1. surface reaction NH<sub>3</sub>* + F* ⟶ NH<sub>2</sub>* + HF* on the Rh(100) slab: harmonic transition-state theory on rev-vdW-DF2 (remark: this method missed its lab check on barriers) log10 k<sub>b</sub> (s⁻¹ per site, unit coverages) at 300 °C 8.5
2. amorphous In-Zn mixed oxide with a molar In-to-Zn ratio of 1:5, O atom (neighbours Zn at 1.91 Å (which has 4 O), Zn at 1.94 Å (4 O), Zn at 1.95 Å (4 O), Zn at 2.11 Å (4 O)), defect-free, quenched sample 4, 1 eV broadening, energy scale calibrated to ZnO's measured peak: LAK with a full core hole on r²SCAN geometries (remark: not checked against measurements; a learned potential made the glass) O K-edge peak absorption cross section (single peak) 1.10 Mb
3. InP, interstitial hafnium atom, in the lowest form on its migration path: HSE06 (remark: the same calculation in r2SCAN missed its lab check) relaxation volume ΔV<sub>rel</sub> of the +4 charge state, Fermi energy at the valence band edge 38.1 Å³, relaxation volume for q = +4, E<sub>F</sub> at the CBM 94.8 Å³
4. inward diffusion of N at the Al-terminated Al3Ta(110) surface, the most weakly bound atom of an adsorbed layer of 4.3 N atoms/nm² (3 per cell), with the others left on the surface, from its most stable site up to 2.15 Å deep to that 2.15 to 5 Å deep: rev-vdW-DF2 (remark: not checked against measurements) overall energy barrier without zero-point correction 1.57 eV, ΔE<sub>ZPE</sub> (transition state minus initial state) -0.02 eV, frequency factor at 300 °C 7.2e+12 s⁻¹
5. amorphous In-Zn mixed oxide with a molar In-to-Zn ratio of 5:1, O atom (bonded to 4 In; 3.95 Å from the defect) at an O vacancy holding one H (charge +1; as H on metal; the missing O was bonded to 3 In; nearest metals In at 1.9 Å, In at 2.0 Å, In at 2.1 Å, In at 3.6 Å and In at 3.7 Å): HSE06 on r²SCAN geometries (remark: such values missed their lab check; a learned potential made the glass; the sign means little, as η is near 1) ¹⁷O quadrupole coupling constant (C_Q) -2.14 MHz
6. β-Si<sub>3</sub>N<sub>4</sub>(0001) with 6.0 NH<sub>2</sub> and 6.0 NH per nm², after adding 1.3 HF per nm², recoil ejection of HF from the surface, kick along the outward normal to the group HF as a whole, which has no covalent bonds to the surface and whose F lies 0.94 Å below the highest atom, 1.50 nm² cell at 0 K, one trajectory after a recoil of 1.511 eV: r²SCAN molecular dynamics (remark: may be off, as the trajectory didn't conserve energy well) largest substrate-atom displacement u<sub>max</sub> at the instant the emitted HF gets clear 1.49 Å
7. unsupported 6-cation-layer ZrO<sub>2</sub> (101) slab cleaved from the tetragonal P42/nmc phase, indexed on a 3.6 × 3.6 × 5.2 Å cell, with 2 H2O taken up on each face, doped with 2 La for Zr and 1 O vacancy per 45 Å² cell, dopants in the outermost cation layer: one-shot HSE06 on r²SCAN+rVV10 orbitals and geometries (remark: not checked against measurements; includes a lasting rearrangement of the host) solution energy (hexagonal La<sub>2</sub>O<sub>3</sub> consumed, monoclinic ZrO<sub>2</sub> formed) -0.702 eV per La
8. bare (100)-oriented silicon surface with asymmetric dimers in a primitive (2×2) pattern, N atom (bonded to 2 C and Si, and to Si of the surface; one of 2 alike) of intact adsorbed SiH2(NEt2)2, coverage 0.42 per nm²: r²SCAN on r²SCAN+rVV10 geometries (remark: partly dissociated, with a bond stretched by over 18%; at best metastable, as a reacted form is lower) N Bader charge (ground state) -1.53 e, Bader charge on core-ionised N, counting the hole's positive charge -1.33 e, extra electrons in the adsorbate's Bader volumes with the core hole relative to the ground state (overestimate of charge transfer) 0.47
9. a-Nb<sub>2</sub>O<sub>5</sub>, one N2 molecule, at one cell's bottleneck, in a ring of 7 Nb and 7 O atoms, centred 2 Å from the nearest atom of the undisturbed glass, closest contact N to O 2.38 Å: r²SCAN+rVV10 (remark: a learned potential made the glass; bonds of the glass change; a lower path may be missing) length of the diffusive jump over the energy barrier 1.9 Å, maximum net host-atom displacement Δr<sub>max</sub> for the jump 1.9 Å, energy barrier for that single jump from its higher-energy side at coarser settings 0.18 eV, single-hop migration barrier from the deeper site (coarser settings) 1.90 eV
10. oxidation by aqueous peracetic acid plus HF of the Si-Si back bond of SiF<sub>2</sub>-Si on an edge of an H-capped Si10 cluster ((100) model), 3 further explicit waters, etchant at 1 mol/L, its parts already together, multistep oxidation: ωB97M-V/C-PCM//B3LYP-D4 (remark: this method missed its lab check) Gibbs free energy of the reactant complex relative to the separated reactants at 25 °C 32.5 kJ mol⁻¹, ΔG at 25 °C from the separated reactants to the first transition state (Si–O bond formation with hydrogen transfer) 50.9 kJ mol⁻¹, Gibbs free energy of the intermediate (adduct) relative to the separated reactants at 25 °C 51.0 kJ mol⁻¹, Gibbs energy at 25 °C of the 2nd TS (forming bond Si–O, breaking bonds Si–Si and O–O, 2 hydrogen transfers) minus that of the separated reactants 70.2 kJ mol⁻¹, Gibbs free energy change from the separated reactants to the product complex at 25 °C -505.5 kJ mol⁻¹
11. amorphous InGaZnO<sub>4</sub>, O atom (neighbours Ga at 1.82 Å (which has 4 O), Ga at 1.86 Å (4 O), In at 2.23 Å (6 O); 2.54 Å from the defect) at an O vacancy with one H 2.3 Å away (charge +1; as H on metal; the missing O was bonded to 1 In, 1 Ga and 2 Zn; the metals nearest to the vacant site are Ga at 2.0 Å, Zn at 2.2 Å, Zn at 2.4 Å, In at 3.0 Å and Ga at 3.1 Å): HSE06 on r²SCAN geometries (remark: such values missed their lab check; a learned potential made the glass) ¹⁷O quadrupole coupling constant (C_Q) 5.40 MHz, quadrupolar asymmetry 0.54
12. 4H-SiC (P63mc), N on C's site next to S on C's site, 4H polytype, charge 0, spin 1/2, on the hexagonal site of C and the quasi-cubic site of C, about Cs symmetry, nucleus: Si with 4 C at 1.88 to 1.90 Å, 2.75 Å from the atom with the most spin, mean of 2 alike: HSE06 (remark: probably depends on the cell's size; the isotropic part lacks core polarization) smallest-magnitude principal value of the ²⁹Si hyperfine tensor -8.25 MHz, ²⁹Si principal hyperfine coupling constant (intermediate in magnitude) -8.58 MHz, ²⁹Si HF tensor principal value A<sub>ii</sub> (largest in magnitude) -14.3 MHz
13. α-Al<sub>2</sub>O<sub>3</sub>, interstitial ruthenium atom, charge -1, spin 1/2, about C1 symmetry, nucleus: Al with 6 O at 1.80 to 1.99 Å, 4.55 Å from the atom with the most spin: DD-PBE0 on HSE06 geometries (remark: this charge is never the stable one) ²⁷Al C<sub>Q</sub> -5.02 MHz, Voronoi spin population of the atom 0.007 electrons
14. As vacancy with added H near the Al<sub>2</sub>O<sub>3</sub>/Ga-terminated GaAs(001) interface, 1.7 Å into the GaAs from interface 1, the upper cation-terminated (001) face of GaAs against Al2O3: HSE06 (remark: one site in one model; the passivant doesn't stay bonded at the defect; its depth differs with its charge) total spin magnetisation in charge state +2 0.00 μB, shortest bond length of the H atom, to O, charge state +2 0.969 Å, IAO charge on the hydrogen atom (q = +2) 0.41 e
15. SiH<sub>3</sub>N(CH<sub>3</sub>)<sub>2</sub>* → SiH<sub>2</sub>N(CH<sub>3</sub>)<sub>2</sub>* + H* reaction on dmap-precovered (1.9 dmap/nm²) NiSi(111) with Ni/Si termination, 1.54 nm² cell, dmap: 1-dimethylamino-2-propoxide: harmonic transition-state theory on optB88-vdW//rev-vdW-DF2 (remark: the same calculation in rev-vdW-DF2 missed its lab check on clean surfaces' barriers; an adsorbed state may be short-lived; the layer has a lower arrangement that the search missed; may be too fast, as any rise to the separated fragments isn't counted) decadic logarithm of the forward rate coefficient in s⁻¹ at 200 °C 11.0, decadic logarithm of the forward rate coefficient in s⁻¹ at 300 °C 11.3, decadic logarithm of the forward rate coefficient in s⁻¹ at 400 °C 11.6
16. clean TiN(100), C atom (in C2H6Al; bonded to 3 H and Al; one of 2 alike) of the adsorbed product of the step AlMe3 → AlMe2* + Me*, coverage 0.86 per nm²: RPBE ΔSCF on r²SCAN+rVV10 geometries (remark: its lab check passed, but had no case like this; the program warned about the relaxation's electronic state; the product may have lower forms) BE(C 1s) relative to the Fermi edge with single-line experimental calibration 284.20 eV
17. RuCl2(CO)3 adsorbed on Ru(0001) already carrying 7.9 O adatoms per square nanometre, in-plane cell area 1.02 nm²: rev-vdW-DF2 Bader net charge Q<sub>ads</sub> -0.70 e, adsorption-induced work function shift Δφ -0.06 eV, highest unscaled harmonic adsorbate frequency ω<sub>max</sub> 2039 cm^-1
18. scandium-doped HfO<sub>2</sub> in the polar Pca2_1 phase, Sc on 6.25% of cation sites with compensating V_O on 1.56% of O sites, (001) film at +1% biaxial strain, one quasi-random Hf30Sc2O63 cell, uniform polarization reversal with the polar and spacer layers swapping roles: LDA (remark: not checked against measurements) energy barrier for polarization reversal 46.1 meV per formula unit, reaction energy of polarization switching, E<sub>final</sub> − E<sub>initial</sub>, without dopant rearrangement 11.2 meV per formula unit, P<sub>s</sub> = ΔP/2 along the c axis 50.2 μC cm⁻²
19. HfZrO<sub>4</sub> (Pc), lanthanum–tungsten defect pair (La<sub>Hf</sub>–W<sub>Hf</sub>), an ordered alloy, in its lowest form at each charge: DD-r²SCAN (remark: not checked against measurements) relaxation volume ΔV<sub>rel</sub> of the -1 charge state, Fermi energy at the valence band edge 12.5 Å³, relaxation volume for q = -1, E<sub>F</sub> at the CBM 10.3 Å³
20. polar orthorhombic (Pca21) HfO2 with Sc on 12.5% of the cation sites and compensating vacancies on 3.12% of the O sites, clamped to the polar phase's (001) plane at 0% biaxial strain, in its own lowest orientation, one quasi-random Hf28Sc4O62 cell: LDA (remark: not checked against measurements) smallest pseudocubic lattice constant 4.986 Å, pseudocubic lattice parameter b<sub>pc</sub>, with a<sub>pc</sub> ≤ b<sub>pc</sub> ≤ c<sub>pc</sub> 5.008 Å, longest pseudocubic lattice parameter 5.154 Å
21. interstitial Mo in amorphous Al<sub>2</sub>SiO<sub>5</sub>, mean over cells' lowest sites: HSE06 on r²SCAN geometries (remark: not checked against measurements; a learned potential made the glass) charge-state transition level (3+/2+) referenced to the VBM 2.13 eV, charge-state transition level (2+/0) referenced to the VBM 3.75 eV
22. Co (P6<sub>3</sub>/mmc), diffusion of interstitial sulfur, ferromagnetic, at the highest saddle for diffusion in three dimensions, S next to 9 Co: RPBE net Bader charge of sulfur -0.64 e, S Bader volume 11.7 Å³, local magnetic moment on S 0.01 μB, Δμ<sub>tot</sub> relative to the defect-free crystal -3.0 μB
23. clean AlN(10-10), surface Al atom (bonded to 4 N, and to Ga of the adsorbate; 1.0 Å below the adsorbate-free surface's top heavy atom) beside reacted GaEt3 (split into C4H10Ga (on Al and N) and C2H5 (on Al)), coverage 1.08 per nm²: r²SCAN ΔSCF on r²SCAN+rVV10 geometries (remark: its lab check passed, but had no case like this; other products may be lower) XPS chemical shift of Al 2p3/2 from the substrate component 0.23 eV, initial-state term of ΔE<sub>B</sub>(Al 2p3/2) relative to the substrate line 0.19 eV, final-state component of the Al 2p3/2 CLS (referenced to the substrate line) 0.04 eV
24. a single Zr adatom at a close-packed step of W(110): r²SCAN+rVV10 (remark: this method missed its lab check on barriers; the slab's magnetism may be an artefact) upper-terrace diffusion barrier (hopping) 0.473 eV, diffusion barrier for hopping along the lower step edge 0.586 eV, hopping barrier for interlayer transport down the step, measured from the upper-edge site 1.740 eV, saddle-point energy for hopping down the step relative to the terrace-diffusion saddle point 1.715 eV, step-descent barrier by exchange, from the upper step edge 1.803 eV, E<sub>ES</sub> (exchange), descent saddle relative to terrace saddle 1.779 eV
25. Mo3Al (Pm-3n), P trapped at a vacancy of Al, P next to 12 Mo: PBEsol on rescaled r²SCAN geometries (remark: not checked against measurements) interstitial P–vacancy binding energy without zero-point correction (positive = attractive) 8.06 eV, vacancy trap binding energy for the phosphorus interstitial (attraction positive, r2SCAN ZPVE included) 8.09 eV
26. h-BN, boron–vacancy defect pair (B<sub>N</sub>–V<sub>N</sub>), at the measured lattice, charge +1, atom: N with 3 B at 1.37 to 1.49 Å, 2.5 Å from the defect: PBEsol ΔSCF on r²SCAN geometries (remark: such values missed their lab check) N 1s core-level binding energy shift from the defect-free crystal 1.56 eV
27. Pmc21 MgZnO<sub>2</sub> doped with 1.3×10^21 cm^-3 Ce on Zn sites (6.25% substitution), ordered alloy, periodic array of neutral dopants, at the undoped r2SCAN lattice, no spin-orbit coupling: r²SCAN (remark: not checked against measurements; dopant states pin the Fermi level, so the carrier count is an estimate) E<sub>F</sub> − E<sub>C</sub> (rigid-band approximation, undoped host at the same electron concentration) 1.005 eV, rigid-band DOS at E<sub>F</sub> of the host at the same n-type carrier concentration 2.1e+21 per eV per cm³
28. 6-layer WS<sub>2</sub> in AbA BcB CaC BcB AbA BcB stacking, sites lettered from the bottom, anions in capitals: rev-vdW-DF2 with spin-orbit coupling (remark: not checked against measurements) wavefunction weight on layer 5 from the bottom at the conduction band edge E<sub>c</sub> 35 %, wavefunction weight on layer 6 from the bottom at the conduction band edge E<sub>c</sub> 11 %
29. Si<sub>3</sub>N<sub>4</sub> on polar-face Al<sub>0.25</sub>Ga<sub>0.75</sub>N, Al atom (bonded to 1 H at 1.76 Å and 4 N at 1.93 to 1.98 Å; bonded to the added H; 5.8 Å into the Al0.25Ga0.75N from the interface at the metal face (0001) of Al0.25Ga0.75N) at interstitial H (charge -1; 5.1 Å into the Al0.25Ga0.75N from the interface at the metal face (0001) of Al0.25Ga0.75N) in a stack: PBEsol ΔSCF on HSE06 geometries (remark: atoms' shifts narrowly missed their lab check; one small model of the interface; the frozen core made Al's shifts 12% off in test molecules) defect-induced shift in the Al 2p binding energy of the same atom -0.64 eV, initial-state contribution to the Al 2p core-level shift relative to the same atom without the defect -0.54 eV, final-state relaxation contribution to the Al 2p BE shift vs. the same atom with no defect -0.10 eV
30. 1L PbGeSSe (SnS-type, top Ge/S, bottom Pb/Se), in a form that is relaxed from a start with the two planes slid opposite ways, and the metals close together between the chalcogens, on the polar form's lattice: PBEsol (remark: not checked against measurements) energy relative to the polar phase 192.57 meV per 4-atom cell
31. GaN, ruthenium at the gallium position, charge +2, spin 1/2, about Cs symmetry, nucleus: Ga with 4 N at 1.92 to 2.05 Å, 3.24 Å from the atom with the most spin, mean of 2 alike: DD-PBE0 on HSE06 geometries (remark: the isotropic part lacks core polarization) isotropic hf interaction constant a of ⁶⁹Ga 31.3 MHz, ⁶⁹Ga anisotropic hyperfine parameter b (A∥ = a + 2b) 7.04 MHz
32. amorphous In-Ga-Zn oxide (In:Ga:Zn = 5:1:6), O atom (bonded to 2 In and 1 Ga; 3.77 Å from the defect) at an O vacancy with one H 2.6 Å away (charge -1; as H on metal; the missing O was bonded to 2 In and 2 Zn; the metals nearest to the vacant site are In at 1.6 Å, In at 1.9 Å, Zn at 2.6 Å, Zn at 2.7 Å and Zn at 2.9 Å): HSE06 on r²SCAN geometries (remark: such values missed their lab check; a learned potential made the glass; it may ionize in a larger cell; metals trap two of the electrons, and in HSE06 such forms are almost never as stable as charge +1) ¹⁷O quadrupole coupling constant (C_Q) -5.76 MHz